{"formula": "Ni5Au", "sg": "P4/mmm", "xc": "OFR2", "mean density of states in a window of roughly ±0.2 eV centred on EF [states/eV per atom]": 1.401, "spin polarization near EF [%]": -74.65, "largest local magnetic moment (spin contribution) [Bohr magnetons]": 0.672}
{"formula": "magnesium metastannate", "sg": "C2/m, monoclinic", "xc": "rigid-ion Morse (force field)", "cell volume per atom [Å³/atom]": 12}
{"formula": "Sc₂InP", "sg": "C2/m, monoclinic", "xc": "optB86b-vdW", "mean density of states in a window of roughly ±0.4 eV centred on EF [states/eV per atom]": 0.549}
{"formula": "15R-silicon carbide", "sg": "R3m, rhombohedral", "case": "+1.6% uniaxial strain along [11-20], other dimensions held", "lab value": "unstrained SiC (15R, R3m): band gap = 3.0 eV (indirect)", "xc": "HSE", "calculated band-gap energy [eV]": 2.7}
{"formula": "LiTiRuP", "sg": "F4̄3m, cubic", "xc": "optPBE-vdW", "directionally averaged hole effective mass (harmonic mean) [m₀]": 0.812, "modulus of rigidity (Hill average) [GPa]": 68.56, "Young's modulus (Voigt–Reuss–Hill average) [GPa]": 179.7, "c11 [GPa]": 209.3, "c12 [GPa]": 132.7}
{"formula": "La2Cr4Si3GeC2", "sg": "I4mm", "xc": "rev-vdW-DF2", "remark": "doubtful: it includes the strain energy of another functional's geometry", "ΔHf [eV/atom]": -0.4}
{"formula": "BaMgAg₂In₂", "sg": "P3̄m1, trigonal", "xc": "HSE", "remark": "without LO-TO splitting", "highest-frequency Γ mode without LO–TO splitting [cm-1]": 178}
{"formula": "Na3LiTe2", "sg": "P-4m2", "xc": "BLYP", "cell volume per atom [Å³/atom]": 32}
{"formula": "ZrVW₂N₂", "sg": "Amm2, orthorhombic", "xc": "HSE", "calculated band-gap energy [eV]": 0.0}
{"formula": "manganese nickel nitride", "sg": "P4̄m2, tetragonal", "xc": "MACE-MPA-0 (machine-learned potential)", "remark": "doubtful", "modulus of rigidity (Hill average) [GPa]": 98.43, "Young's modulus (Voigt–Reuss–Hill average) [GPa]": 226.4, "maximum phonon frequency at Γ (simulation cell) [cm-1]": 701.7, "Poisson's ratio (Voigt–Reuss–Hill average)": 0.150, "polycrystalline P-wave velocity [km/s]": 5.658, "transverse wave speed cT in a polycrystalline solid [km/s]": 3.631}
{"formula": "Ga₅P₄Sb", "sg": "Imm2, orthorhombic", "case": "-0.5% biaxial strain in the (100) plane", "xc": "HSE", "unit-cell parameter a [Å]": 3.964, "cell parameter along the b axis [Å]": 19.70, "length of lattice vector c [Å]": 5.563, "ρ [g/cm^3]": 4.543, "average nearest-neighbor distance [Å]": 2.382, "shortest center-to-vertex distance in the Sb coordination polyhedron [Å]": 2.562}
{"formula": "NiZrF6", "sg": "Fm-3m", "case": "+0.75% biaxial strain in the (001) plane", "xc": "PBE0-1/3", "net magnetic moment μ [μB/atom]": 0.2}
{"formula": "MgHg2S3", "sg": "Immm", "xc": "GGA-PBEsol", "remark": "without LO-TO splitting", "highest-frequency Γ mode without LO–TO splitting [cm-1]": 256}
{"formula": "TiWAl", "sg": "Cmcm", "xc": "GGA-PBEsol", "bulk modulus K [GPa]": 174}
{"formula": "InAlP2", "sg": "I-42d", "case": "-3% biaxial strain in the (001) plane", "xc": "HSE", "lowest optical phonon frequency at Γ (imaginary shown as negative) [cm-1]": 83.02}
{"formula": "Cu₂InBS₄", "sg": "I4̄, tetragonal", "xc": "r²SCAN", "calculated band-gap energy [eV]": 1.6}